Mobile electrons in SrAg2SnSe4 in I222 was studied in r²SCAN + SOC (remark: The undoped crystal's own electrons and holes change the coefficient by 10 μV/K or more up to 10¹⁹ per cm³ at 600 K and up to 10¹⁹ at 900 K, and the second set's often at heavier doping and lower temperature too. Those values hang on the gap, and on giving electrons and holes the same relaxation time. r2SCAN usually makes a gap too narrow. HSE06 gives these bands a gap of 0.62 eV), where its thermopower at 600 K for a doping level of 1e+18 cm⁻³ equals -89 μV K⁻¹, its thermopower at 600 K for a doping level of 1e+19 cm⁻³ equals -214 μV K⁻¹, its thermopower at 600 K for a doping level of 1e+20 cm⁻³ equals -104 μV K⁻¹ and its thermopower at 600 K for a doping level of 1e+21 cm⁻³ equals -82 μV K⁻¹.
Within r²SCAN + SOC, hole carriers in KCuO in I4/mmm (remark: The undoped crystal's own electrons and holes change the coefficient by 10 μV/K or more up to 10¹⁸ per cm³ at 900 K, and the second set's often at heavier doping and lower temperature too. Those values hang on the gap, and on giving electrons and holes the same relaxation time. r2SCAN usually makes a gap too narrow; The holes are so heavy that they may hop rather than move in bands, which the calculation assumes) is found to have a thermopower at 600 K for a doping level of 1e+18 cm⁻³ of 761 μV K⁻¹, a thermopower at 600 K for a doping level of 1e+19 cm⁻³ of 563 μV K⁻¹, a thermopower at 600 K for a doping level of 1e+20 cm⁻³ of 364 μV K⁻¹ and a thermopower at 600 K for a doping level of 1e+21 cm⁻³ of 161 μV K⁻¹.
Mobile electrons in Sr2(NO3)(OH)3 in P-62m was studied in HSE06 + SOC, where its thermopower at 600 K for a doping level of 1e+18 cm⁻³ equals -705 μV K⁻¹, its thermopower at 600 K for a doping level of 1e+19 cm⁻³ equals -507 μV K⁻¹, its thermopower at 600 K for a doping level of 1e+20 cm⁻³ equals -311 μV K⁻¹ and its thermopower at 600 K for a doping level of 1e+21 cm⁻³ equals -132 μV K⁻¹.
Mobile electrons in (H3O)LiSO4 in Pna2_1 was studied in HSE06 + SOC, where its thermopower at 600 K for a doping level of 1e+18 cm⁻³ equals -514 μV K⁻¹, its thermopower at 600 K for a doping level of 1e+19 cm⁻³ equals -318 μV K⁻¹ and its thermopower at 600 K for a doping level of 1e+20 cm⁻³ equals -139 μV K⁻¹.
Within HSE06 + SOC, holes in Rb2GeSi3O9 in P63/m is found to have a thermopower at 600 K for a doping level of 1e+18 cm⁻³ of 766 μV K⁻¹, a thermopower at 600 K for a doping level of 1e+19 cm⁻³ of 567 μV K⁻¹, a thermopower at 600 K for a doping level of 1e+20 cm⁻³ of 369 μV K⁻¹ and a thermopower at 600 K for a doping level of 1e+21 cm⁻³ of 175 μV K⁻¹.
Within r²SCAN + SOC, hole carriers in MgZnSeS in P3m1 is found to have a thermopower at 600 K for a doping level of 1e+18 cm⁻³ of 644 μV K⁻¹, a thermopower at 600 K for a doping level of 1e+19 cm⁻³ of 447 μV K⁻¹, a thermopower at 600 K for a doping level of 1e+20 cm⁻³ of 260 μV K⁻¹ and a thermopower at 600 K for a doping level of 1e+21 cm⁻³ of 116 μV K⁻¹.
Within HSE06 + SOC, mobile electrons in BaYAuSe3 in Cmcm is found to have a thermopower at 600 K for a doping level of 1e+18 cm⁻³ of -584 μV K⁻¹, a thermopower at 600 K for a doping level of 1e+19 cm⁻³ of -387 μV K⁻¹, a thermopower at 600 K for a doping level of 1e+20 cm⁻³ of -200 μV K⁻¹ and a thermopower at 600 K for a doping level of 1e+21 cm⁻³ of -63 μV K⁻¹.
Mobile electrons in Li4Sr3Si2N6 in C2/m was studied in r²SCAN + SOC, where its thermopower at 600 K for a doping level of 1e+18 cm⁻³ equals -599 μV K⁻¹, its thermopower at 600 K for a doping level of 1e+19 cm⁻³ equals -401 μV K⁻¹, its thermopower at 600 K for a doping level of 1e+20 cm⁻³ equals -208 μV K⁻¹ and its thermopower at 600 K for a doping level of 1e+21 cm⁻³ equals -64 μV K⁻¹.
Within r²SCAN + SOC, mobile electrons in K2PdH4 in I4/mmm is found to have a thermopower at 600 K for a doping level of 1e+18 cm⁻³ of -618 μV K⁻¹, a thermopower at 600 K for a doping level of 1e+19 cm⁻³ of -421 μV K⁻¹, a thermopower at 600 K for a doping level of 1e+20 cm⁻³ of -237 μV K⁻¹ and a thermopower at 600 K for a doping level of 1e+21 cm⁻³ of -97 μV K⁻¹.
Within r²SCAN + SOC, hole carriers in Cs2TeOF4 in Cmcm (remark: The holes are so heavy that they may hop rather than move in bands, which the calculation assumes) is found to have a thermopower at 600 K for a doping level of 1e+18 cm⁻³ of 887 μV K⁻¹, a thermopower at 600 K for a doping level of 1e+19 cm⁻³ of 689 μV K⁻¹, a thermopower at 600 K for a doping level of 1e+20 cm⁻³ of 490 μV K⁻¹ and a thermopower at 600 K for a doping level of 1e+21 cm⁻³ of 291 μV K⁻¹.
Within HSE06 + SOC, electrons in Na2GeS3 in P21/c is found to have a thermopower at 600 K for a doping level of 1e+18 cm⁻³ of -524 μV K⁻¹, a thermopower at 600 K for a doping level of 1e+19 cm⁻³ of -332 μV K⁻¹, a thermopower at 600 K for a doping level of 1e+20 cm⁻³ of -179 μV K⁻¹ and a thermopower at 600 K for a doping level of 1e+21 cm⁻³ of -80 μV K⁻¹.
Hole carriers in PNF2 in Cmc2_1 was studied in HSE06 + SOC, where its thermopower at 600 K for a doping level of 1e+18 cm⁻³ equals 852 μV K⁻¹, its thermopower at 600 K for a doping level of 1e+19 cm⁻³ equals 654 μV K⁻¹, its thermopower at 600 K for a doping level of 1e+20 cm⁻³ equals 456 μV K⁻¹ and its thermopower at 600 K for a doping level of 1e+21 cm⁻³ equals 258 μV K⁻¹.
Within r²SCAN + SOC, electrons in Ca3AlAs3 in Pnma is found to have a thermopower at 600 K for a doping level of 1e+18 cm⁻³ of -504 μV K⁻¹, a thermopower at 600 K for a doping level of 1e+19 cm⁻³ of -308 μV K⁻¹ and a thermopower at 600 K for a doping level of 1e+20 cm⁻³ of -130 μV K⁻¹.
Holes in Sr2InTaO6 in I4/m was studied in r²SCAN + SOC, where its thermopower at 600 K for a doping level of 1e+18 cm⁻³ equals 852 μV K⁻¹, its thermopower at 600 K for a doping level of 1e+19 cm⁻³ equals 654 μV K⁻¹, its thermopower at 600 K for a doping level of 1e+20 cm⁻³ equals 456 μV K⁻¹ and its thermopower at 600 K for a doping level of 1e+21 cm⁻³ equals 260 μV K⁻¹.
Holes in CuInSnS4 in Imma was studied in r²SCAN + SOC (remark: The undoped crystal's own electrons and holes change the coefficient by 10 μV/K or more up to 10¹⁸ per cm³ at 600 K and up to 10¹⁹ at 900 K, and the second set's often at heavier doping and lower temperature too. Those values, of which some even have their sign reversed, hang on the gap, and on giving electrons and holes the same relaxation time. r2SCAN usually makes a gap too narrow. HSE06 gives these bands a gap of 1.32 eV), where its thermopower at 600 K for a doping level of 1e+18 cm⁻³ equals 572 μV K⁻¹, its thermopower at 600 K for a doping level of 1e+19 cm⁻³ equals 580 μV K⁻¹, its thermopower at 600 K for a doping level of 1e+20 cm⁻³ equals 385 μV K⁻¹ and its thermopower at 600 K for a doping level of 1e+21 cm⁻³ equals 186 μV K⁻¹.
Within r²SCAN + SOC, hole carriers in Pb7SnTe8 in Fm-3m (remark: The undoped crystal's own electrons and holes change the coefficient by 10 μV/K or more up to 10¹⁹ per cm³ at 300 K, up to 10¹⁹ at 600 K and up to 10²⁰ at 900 K, and the second set's often at heavier doping and lower temperature too. Those values, of which some even have their sign reversed, hang on the overlap, and on giving electrons and holes the same relaxation time. r2SCAN can close a real gap. HSE06 gives these bands no gap) is found to have a thermopower at 600 K for a doping level of 1e+18 cm⁻³ of -34 μV K⁻¹, a thermopower at 600 K for a doping level of 1e+19 cm⁻³ of 85 μV K⁻¹, a thermopower at 600 K for a doping level of 1e+20 cm⁻³ of 209 μV K⁻¹ and a thermopower at 600 K for a doping level of 1e+21 cm⁻³ of 76 μV K⁻¹.
Electrons in LaMoN3 in R3c was studied in r²SCAN + SOC (remark: The undoped crystal's own electrons and holes change the coefficient by 10 μV/K or more up to 10¹⁸ per cm³ at 900 K, and the second set's often at heavier doping and lower temperature too. Those values hang on the gap, and on giving electrons and holes the same relaxation time. r2SCAN usually makes a gap too narrow. HSE06 gives these bands a gap of 1.91 eV), where its thermopower at 600 K for a doping level of 1e+18 cm⁻³ equals -735 μV K⁻¹, its thermopower at 600 K for a doping level of 1e+19 cm⁻³ equals -537 μV K⁻¹, its thermopower at 600 K for a doping level of 1e+20 cm⁻³ equals -340 μV K⁻¹ and its thermopower at 600 K for a doping level of 1e+21 cm⁻³ equals -162 μV K⁻¹.
Within r²SCAN + SOC, mobile electrons in La3Ga2AlO9 in P-3m1 is found to have a thermopower at 600 K for a doping level of 1e+18 cm⁻³ of -580 μV K⁻¹, a thermopower at 600 K for a doping level of 1e+19 cm⁻³ of -382 μV K⁻¹, a thermopower at 600 K for a doping level of 1e+20 cm⁻³ of -194 μV K⁻¹ and a thermopower at 600 K for a doping level of 1e+21 cm⁻³ of -58 μV K⁻¹.
Mobile electrons in Ba2Zr7O16 in R-3 was studied in r²SCAN + SOC, where its thermopower at 600 K for a doping level of 1e+18 cm⁻³ equals -720 μV K⁻¹, its thermopower at 600 K for a doping level of 1e+19 cm⁻³ equals -522 μV K⁻¹, its thermopower at 600 K for a doping level of 1e+20 cm⁻³ equals -323 μV K⁻¹ and its thermopower at 600 K for a doping level of 1e+21 cm⁻³ equals -123 μV K⁻¹.
Mobile electrons in LiBr·H2O in Cmcm was studied in r²SCAN + SOC, where its thermopower at 600 K for a doping level of 1e+18 cm⁻³ equals -465 μV K⁻¹, its thermopower at 600 K for a doping level of 1e+19 cm⁻³ equals -271 μV K⁻¹ and its thermopower at 600 K for a doping level of 1e+20 cm⁻³ equals -105 μV K⁻¹.
Within HSE06 + SOC, holes in YAuTe2 in Amm2 is found to have a thermopower at 600 K for a doping level of 1e+18 cm⁻³ of -2 μV K⁻¹, a thermopower at 600 K for a doping level of 1e+19 cm⁻³ of -2 μV K⁻¹, a thermopower at 600 K for a doping level of 1e+20 cm⁻³ of -2 μV K⁻¹ and a thermopower at 600 K for a doping level of 1e+21 cm⁻³ of -3 μV K⁻¹.
Hole carriers in La3Cu3Sb4 in I-43d was studied in HSE06 + SOC, where its thermopower at 600 K for a doping level of 1e+18 cm⁻³ equals 23 μV K⁻¹, its thermopower at 600 K for a doping level of 1e+19 cm⁻³ equals 388 μV K⁻¹, its thermopower at 600 K for a doping level of 1e+20 cm⁻³ equals 228 μV K⁻¹ and its thermopower at 600 K for a doping level of 1e+21 cm⁻³ equals 78 μV K⁻¹.
Mobile electrons in SnSe5 in C2/m was studied in r²SCAN + SOC (remark: The undoped crystal's own electrons and holes change the coefficient by 10 μV/K or more up to 10¹⁸ per cm³ at 600 K and up to 10¹⁹ at 900 K, and the second set's often at heavier doping and lower temperature too. Those values hang on the gap, and on giving electrons and holes the same relaxation time. r2SCAN usually makes a gap too narrow. HSE06 gives these bands a gap of 0.76 eV), where its thermopower at 600 K for a doping level of 1e+18 cm⁻³ equals -406 μV K⁻¹, its thermopower at 600 K for a doping level of 1e+19 cm⁻³ equals -324 μV K⁻¹, its thermopower at 600 K for a doping level of 1e+20 cm⁻³ equals -161 μV K⁻¹ and its thermopower at 600 K for a doping level of 1e+21 cm⁻³ equals -56 μV K⁻¹.
Electrons in AgAu3S2 in R-3m was studied in r²SCAN + SOC, where its thermopower at 600 K for a doping level of 1e+18 cm⁻³ equals -536 μV K⁻¹, its thermopower at 600 K for a doping level of 1e+19 cm⁻³ equals -344 μV K⁻¹, its thermopower at 600 K for a doping level of 1e+20 cm⁻³ equals -186 μV K⁻¹ and its thermopower at 600 K for a doping level of 1e+21 cm⁻³ equals -101 μV K⁻¹.